Compound & Functional & d(Mo–I) at the transition state for the bond being cleaved [Å] & I-Si bond length in the transition state (forming bond) [Å] & Magnitude of the TS imaginary frequency with the slab atoms held fixed [1/cm] & q$_{ads}$(TS), net Bader charge [e] & Change in forward activation energy on including zero-point energy [eV] \\
\hline
reaction MoI$_{4}$* + SiH$_{3}$* → MoI$_{3}$* + SiH$_{3}$I* on Mo/Si-terminated tetragonal MoSi$_{2}$(110) & rev-vdW-DF2 & 3.50 & 3.00 & 44 & -0.89 & -0.01 \\